Computed values

clean Si(001)-2x1, Ge top layer, neutral C atom on Si's site, cell cross-section 2.36 nm² parallel to the surface by r²SCAN+rVV10 -> mean length of the C atom's bonds to the host (in the ninth atomic layer) 2.01 Å
biaxially strained (−3.0%) clean Ge(001)-(2×1), neutral C atom on Ge's site, cell cross-section 1.20 nm² parallel to the surface by r²SCAN+rVV10 (remark: includes a rearrangement of the surface) -> ⟨d(C–host)⟩ for C in atomic layer 2 2.04 Å
clean Si(001)-2x1, P top layer, neutral C atom on Si's site, cell cross-section 2.36 nm² parallel to the surface by r²SCAN+rVV10 -> ⟨d(C–host)⟩ for C in atomic layer 2 2.00 Å, mean length of the C atom's bonds to the host (in the third atomic layer (between the dimer rows)) 2.05 Å, mean length of the C atom's bonds to the host (in the third atomic layer (under a dimer row)) 1.96 Å, mean length of the C atom's bonds to the host (in the fourth atomic layer (between the dimer rows)) 2.04 Å, mean length of the C atom's bonds to the host (in the fourth atomic layer (under a dimer row)) 1.98 Å, average bond length between a C atom in the sixth atomic layer and its host neighbors 2.01 Å
Cl/Si(110), neutral C atom on Si's site, cell cross-section 1.25 nm² parallel to the surface by r²SCAN+rVV10 (remark: includes the strain of a crowded layer) -> average bond length between C in the outermost atomic layer and its host neighbors 1.94 Å, ⟨d(C–host)⟩ for C in atomic layer 2 1.97 Å, average bond distance ⟨r⟩ to the surrounding host atoms for C in the third atomic plane 1.99 Å, mean length of the C atom's bonds to the host (in the fourth atomic layer) 2.01 Å, average bond length between a C atom in the sixth atomic layer and its host neighbors 2.01 Å
clean Si(001)-2x1, As top layer, neutral C atom on Si's site, cell cross-section 2.36 nm² parallel to the surface by r²SCAN+rVV10 -> mean length of the C atom's bonds to the host (in the ninth atomic layer) 2.01 Å
2×2-reconstructed GaN(0001) surface with N adatoms and H coverage, neutral C atom on N's site, cell cross-section 1.05 nm² parallel to the surface by r²SCAN+rVV10 (remark: includes a rearrangement of the surface; the polar slab has an unscreened field) -> mean length of the C atom's bonds to the host (in an adatom's place) 2.03 Å
clean Si(001)-2×1, with its top layer of Sb, neutral C atom on Si's site, 2.36 nm² cell by r²SCAN+rVV10 -> mean length of the C atom's bonds to the host (in the third atomic layer (between the dimer rows)) 2.00 Å, mean length of the C atom's bonds to the host (in the third atomic layer (under a dimer row)) 1.97 Å, mean length of the C atom's bonds to the host (in the fourth atomic layer (between the dimer rows)) 2.01 Å, mean length of the C atom's bonds to the host (in the fourth atomic layer (under a dimer row)) 1.98 Å, average bond length between a C atom in the sixth atomic layer and its host neighbors 2.01 Å, mean length of the C atom's bonds to the host (in the ninth atomic layer) 2.01 Å